ωB97M-V/SMD//B3LYP-D4 with no outer waters predicts that aqueous-phase [Ce(H₂O)₈]3+ (square antiprismatic, doublet) has an orbital energy of the HOMO of -9.406 eV, a LUMO eigenvalue (state may have diffuse character) of 0.148 eV, a continuum solvation energy of -1853.2 kJ/mol and a molecular dipole moment referenced to the center of mass of 0.64 D. PBE0-D3(BJ)//ωB97X-D3(BJ) gives electron-attachment-induced CF₃ loss from gas-phase CF₃SO₃H giving SO₂(OH)⁻ (parent molecule: trifluoromethanesulfonic acid) (remark: not checked against measurements) a minimum energy thermochemically required for the reaction at 0 K of -0.34 eV. DFT (PBEsol) predicts that a single silver adatom on a bare TiC(100) surface (not reacted with the substrate) (remark: the same calculation in r2SCAN+rVV10 missed its lab check) has a single-atom adsorption strength relative to the gas-phase atom (higher = more strongly bound) of 1.82 eV. RPBE + dilute-defect thermodynamics with r2SCAN vibrations gives a Hfᵢ center in tetragonal HfAl₃ (I4/mmm) (D022-type, most favourable hollow-site position identified, excluding dumbbell configurations) (remark: not checked against measurements) a log10 ceq (per lattice site) at 400 °C, stoichiometric composition of -25.7, a log10 ceq (per lattice site) at 400 °C, Al-rich by 0.2 at.% of -33.5 and a log10 ceq (per lattice site) at 400 °C, Hf-rich by 0.2 at.% of -21.6. DD-PBE0 on HSE06 geometries gives a N_Si center in beta-trisilicon tetranitride (charge 0, spin 1/2, about C1 symmetry, nucleus: Si with 4 N at 1.71 to 1.83 Å, 3.0 Å from the atom with the most spin) (remark: the isotropic part lacks core polarization) a Fermi-contact hyperfine coupling a for silicon-29 of -12.2 MHz and an anisotropic part b of the silicon-29 hyperfine interaction (where A∥ = a + 2b) of -1.56 MHz. transition-state theory on ωB97M-V//r2SCAN+rVV10 predicts that HfCl4 adsorbed on dimerized Si(100)-(2×1) surface saturated with one H atom per dimer atom (surface cell area 1.18 nm², p = 10 Pa) (remark: not checked against measurements) has a log10 θ_mol,eq (fractional, non-reactive) at 250 °C of -7.5. PBE0-D4//rev-vdW-DF2 predicts that gaseous Sn2F4 in the saturated vapor over solid Sn2F4 (molecules joined by long bonds, space group C2/c, 4 formula units per primitive cell) (remark: the same calculation in rev-vdW-DF2 missed its lab check on differences between like compounds; melting and decomposition are ignored) has a mole fraction at the temperature giving a vapor pressure of 1 Torr of 0.47. HSE06 ΔSCF predicts that an O atom (bonded to 2 Si at 1.62 to 1.63 Å with an angle of 145°; 3.5 Å from the defect's centre; 3.8 Å into the amorphous SiO2 from the interface at the Si face (0001) of 4H-SiC) at a Si dangling bond (backed by three O) (charge -1; 4.7 Å into the amorphous SiO2 from the interface at the Si face (0001) of 4H-SiC) in a stack of SiO₂/4H-SiC structure with polar interfaces (remark: atoms' shifts narrowly missed their lab check; one small model of the interface) has an O 1s chemical shift relative to the same atom in the absence of the defect of -0.96 eV. r2SCAN with spin–orbit coupling gives orthorhombic PtHfSi (Pnma) (at the r2SCAN equilibrium geometry, lattice constants ordered b < a < c) (remark: its Fermi surface is small, so slight doping could change this greatly) a resistivity–mean free path product for transport along a, constant-λ approximation of 218 ×10⁻¹⁶ Ω m², a b-axis ρ₀λ figure of merit in the constant-mean-free-path approximation of 132 ×10⁻¹⁶ Ω m², a c-axis ρ₀λ figure of merit in the constant-mean-free-path approximation of 274 ×10⁻¹⁶ Ω m² and a product of bulk resistivity and electron mean free path ρ0λ (constant λ, conductivity averaged over directions) of 190 ×10⁻¹⁶ Ω m². RPBE-D3//r2SCAN+rVV10 gives AlCl3 adsorbed on fluorinated anatase TiO2(001), with 4.7 terminal F per nm² (molecular adsorbate, areal density 0.78 nm⁻²) (remark: not checked against measurements; the real surface's reconstruction is left out) an adsorption energy referenced to half a gas-phase Al₂Cl₆ molecule of -0.38 eV. optB88-vdW//rev-vdW-DF2 gives CH₂NH* → CH₂* + NH* on Al-terminated Al₃Ta(110) (remark: not checked against measurements) an energy of reaction with all species adsorbed separately of -1.02 eV. LAK ΔSCF on r2SCAN geometries predicts that the O atom (of those within 4 Å) whose 1s level changes most at an O vacancy holding one H (charge +1) in reduced-density amorphous InGaZnO₄ (ρ = 4.75 g cm⁻³) (remark: not checked against measurements; a learned potential made the glass; without the cell's charged background, about 0.2 eV higher per unit of positive charge; some sites include a lasting rearrangement of the glass) has an average O 1s chemical shift for oxygen bonded to 1 In, 1 Ga and 1 Zn (4 sites, relative to the mean oxygen binding energy in the defect-free film) of 0.06 eV and an O 1s XPS binding energy shift from the oxygen average of the defect-free film, mean of the 3 sites coordinated to 1 In and 3 Zn of 0.10 eV. r2SCAN+rVV10 gives atomic Cl on GaN(0001) with a 3:1 mix of NH₂ and NH₃ on the top-layer Ga atoms (coverage of 0.95 × 10¹⁴ cm⁻²) (remark: the slab has an unscreened polarization field) an energy cost of deforming the surface to its adsorbed geometry of 0.39 eV, an interaction term of the adsorption energy, with adsorbate and surface in their deformed geometries of -1.72 eV, a dispersion component of the adsorption energy from the nonlocal correlation functional of -0.12 eV, a ΔE_ZPE on adsorption of 0.02 eV and a largest harmonic wavenumber of the adsorbed species of 173 1/cm. CCSD(T)//ωB97X-D3(BJ) gives gas-phase IrCl(OH) fragmenting into Ir(OH) and atomic chlorine (remark: not checked against measurements) a D_0 of 3.97 eV. scalar-relativistic Hartree-Fock gives a single gas-phase pair of neutral Os and Bi atoms (pair energy minus the sum of the isolated-atom energies, lowest state found) (remark: not checked against measurements; lacks spin-orbit coupling, which matters here) a pair potential V(r) at r = 1.2 Å of 163.8 eV, a pair potential V(r) at r = 1.3 Å of 109.6 eV, a pair potential V(r) at r = 1.4 Å of 73.81 eV, a pair potential V(r) at r = 1.5 Å of 49.73 eV, a pair potential V(r) at r = 1.6 Å of 33.63 eV and a pair potential V(r) at r = 1.8 Å of 14.36 eV. r2SCAN + transition-state theory with r2SCAN vibrations gives the W adatom on bcc W(310) (ideal cut) (remark: this method missed its lab check) a log10 of the in-plane defect diffusivity perpendicular to [001] in cm²/s at 300 °C of -27.5, a log₁₀(δD_s,⊥ / cm³ s⁻¹) at 100 °C, perpendicular to [001] of -53.3, a log₁₀(δD_s,⊥ / cm³ s⁻¹) at 300 °C, perpendicular to [001] of -37.8 and a log₁₀(δD_s,⊥ / cm³ s⁻¹) at 400 °C, perpendicular to [001] of -33.5. DD-PBE0 on HSE06 geometries predicts that the Oᵢ-Hᵢ associate in hexagonal lanthanum sesquioxide (q = 0, S = 1/2, approximate Cs symmetry) (remark: this charge is never the stable one) has a net unpaired spin on all hydrogen atoms combined of 0.01 electrons, a net unpaired spin on all lanthanum atoms combined of 0.02 electrons and a net unpaired spin on all oxygen atoms combined of 0.97 electrons. scalar-relativistic r2SCAN gives a single gas-phase pair of neutral Mn and Xe atoms (lowest-energy spin-unrestricted solution found) a S² expectation value at an internuclear distance of 2.2 Å of 8.80, a S² expectation value at an internuclear distance of 2.4 Å of 8.80, a S² expectation value at an internuclear distance of 2.6 Å of 8.80, a S² expectation value at an internuclear distance of 2.8 Å of 8.79, a S² expectation value at an internuclear distance of 3 Å of 8.79 and a S² expectation value at an internuclear distance of 3.25 Å of 8.78. DFT-LDA gives w-Al₀.₇₅Sc₀.₂₅N:Gd with Gd at 2.08% of cation sites (fully relaxed, single Al₃₅Sc₁₂GdN₄₈ SQS, single domain) (remark: not checked against measurements) a stiffness matrix element C11 of 317 GPa, a stiffness matrix element C12 of 153 GPa, a stiffness matrix element C13 of 135 GPa, a stiffness matrix element C33 of 230 GPa and a stiffness matrix element C44 of 98 GPa. r2SCAN+rVV10 predicts that one Ni atom on free-standing pristine monolayer MoS₂ in the 1H phase, under 4% biaxial tension (at the top of the penetration barrier) has an out-of-plane distance from the centre plane of the sheet of 0.00 Å, an atoms-in-molecules (AIM) charge on Ni of 0.23 e, a Hirshfeld atomic spin moment, Ni of 0.00 μB, a net spin moment of 0 μB, a r_min(Ni–Mo) of 2.25 Å and a r_min(Ni–S) of 2.44 Å. HSE06 (partly with r2SCAN force constants) + T-matrix and Boltzmann transport gives an O_As center in aluminium arsenide (q = +1, O relaxed off-site, no electron–phonon scattering, defect density 1e20 cm⁻³, T = 300 K, relaxation time approximation) (remark: the same calculation in r2SCAN missed its lab check on dopants that give free carriers; the defect's scattering is probably a little low) a frequency below which phonons contribute 50% of κL of 1.5 THz and a MFP at the 50% point of the phonon thermal conductivity accumulation function of 370 nm. r2SCAN meta-GGA predicts that Hf₀.₅Zr₀.₅O₂ in the tetragonal P42/nmc structure with Mg replacing 9.38% of the cations, charge-balanced by vacancies on 4.69% of the O sites (fully relaxed, single Zr₁₅Hf₁₄Mg₃O₆₁ SQS) (remark: the same calculation in r2SCAN+rVV10 missed its lab check) has an E − E_Pca2_1 of -11.2 meV per formula unit. r2SCAN meta-GGA predicts that iron-doped ZrO₂, monoclinic P21/c polymorph, 6.25% cation-site substitution, 1.56% of O sites vacant as compensation (fully relaxed, single Zr₃₀Fe₂O₆₃ SQS) (remark: not checked against measurements) has a shortest edge length of the pseudo-cubic unit cell of 5.153 Å, an intermediate pseudocubic lattice parameter of 5.198 Å and a longest pseudocubic axis of 5.331 Å. transition-state theory on optB88-vdW//r2SCAN+rVV10 predicts that 1-hexene adsorbed on non-crystalline SiO₂ with 4.1 surface OH groups per square nanometer (surface cell area 1.45 nm², p = 10 Pa) (remark: not checked against measurements; one patch of a glass that a learned potential made; the slab has a lower form) has a log10 θ_mol,eq (fractional, non-reactive) at 250 °C of -4.6. r2SCAN meta-GGA predicts that a Zn atom (with a share of the trapped electrons; neighbours O at 1.97, 1.98 and 2.12 Å; nearest metal Ga at 2.33 Å; 3.91 Å from the defect) at interstitial H (charge -1; as a hydroxyl; nearest metals In at 2.6 Å, In at 2.6 Å, In at 3.2 Å, Ga at 3.3 Å and Zn at 3.7 Å) in amorphous In-Ga-Zn-O (In:Ga:Zn = 3:1:1) (remark: such values missed their lab check; a learned potential made the glass; metals trap two of the electrons, and in HSE06 such forms are almost never as stable as charge +1; the sign means little, as η is near 1) has a ⁶⁷Zn NQCC (C_Q) of 22.4 MHz and an asymmetry parameter η of the electric field gradient tensor of 0.85. HSE06-D3(BJ)//r2SCAN+rVV10 gives the reaction [C4H9S]* + Hf(NMe2)4 → NMe2* + [C4H9S]Hf(NMe2)3 (Hf(NMe2)4 = tetrakis(dimethylamido)hafnium) at a full inhibitor layer of butanethiol (bound by BuSH + OH* → C4H9S* + H2O; 4.1 per nm²), less one molecule per cell, on a-MoO₃ surface (4.1 OH nm⁻²) representing the native oxide of molybdenum (in-plane cell area 1.46 nm²) (remark: not checked against measurements; in the adsorbed product the ligand only bridges to the surface; one patch of a glass that a learned potential made) an energy of the adsorbed products relative to the separated reactants of -0.07 eV. CCSD(T)//PBE0-D3(BJ) gives the gas-phase reaction CuEt → CuH + C2H4 (remark: not checked against measurements) a reaction enthalpy change, ΔH_rxn (298 K) of 103.4 kJ/mol. harmonic transition-state theory on RPBE//rev-vdW-DF2 gives the reaction Ru(C2H5)Cp(CO)2* → RuCp(CO)2* + C2H5* on Ru(10-11) (remark: further bonds break past the saddle) a decadic logarithm of the forward rate coefficient in s⁻¹ at 200 °C of 7.1, a decadic logarithm of the forward rate coefficient in s⁻¹ at 300 °C of 8.3, a decadic logarithm of the forward rate coefficient in s⁻¹ at 400 °C of 9.1, a log10 of the reverse rate constant in s⁻¹ at 300 °C, per site at unit coverages of -6.3 and a log10 of the reactive sticking probability at 300 °C of -5.5. HSE06 on r2SCAN geometries gives an O atom (bonded to 2 In, 1 Ga and 1 Zn; 2.69 Å from the defect) at an O vacancy (charge 0; the missing O was bonded to 2 In, 1 Ga and 1 Zn; nearest metals Ga at 1.6 Å, In at 1.8 Å, Zn at 2.3 Å, In at 2.7 Å and In at 3.5 Å) in amorphous In-Ga-Zn-O (In:Ga:Zn = 5:1:6) (remark: such values missed their lab check; a learned potential made the glass) a NQCC C_Q for ¹⁷O of 4.02 MHz. r2SCAN+rVV10 predicts that the reaction Si-C + NH3 → Si-NH2 + H-C of one molecule with one Si-C bond in amorphous Si-O-C network in which 9% of the atoms are C and none are H (model stoichiometry Si₄₂C₁₀O₆₄) (single typical site, bond length 1.89 Å, target Si coordination: 2 O and 2 C, leaving C coordination: 4 Si, angles to the bond at C: 84°, 103°, 112°) (remark: barely checked against measurements; the glass is a bond-switching model; other bonds change too; probably about 0.2 eV too low, to judge by coupled cluster on molecules; includes the molecule's move from another atom, where it may react more easily) has an E_act with respect to the molecule's most favorable state next to the bond of 3.04 eV. ωB97X-D3(BJ) gives gaseous ReO2F3⁺ (doublet, cation of: trifluorodioxorhenium) a minimum O atomic spin population (Hirshfeld) of -0.03, a highest oxygen atomic spin population (Hirshfeld) of 0.90, a minimum F atomic spin population (Hirshfeld) of -0.01 and a highest fluorine atomic spin population (Hirshfeld) of 0.08. LAK on r2SCAN geometries gives a Ga atom (neighbours O at 1.86, 1.86, 1.93, 1.95 and 1.98 Å; nearest metal In at 2.99 Å; 2.12 Å from the defect) at an O vacancy (charge +1; the missing O was bonded to 1 In and 3 Ga; nearest metals Ga at 1.8 Å, Ga at 2.1 Å, Ga at 2.5 Å, In at 2.5 Å and Ga at 3.2 Å) in amorphous In-Ga-Zn-O (In:Ga:Zn = 1:4:1) (remark: a learned potential made the glass; this form is never the stable one in HSE06) a s contribution to the local spin moment in the PAW sphere of 0.000 electrons, a p-orbital spin population in the atom's PAW sphere of 0.000 electrons and a d component of the site-projected spin magnetisation (PAW sphere) of 0.003 electrons.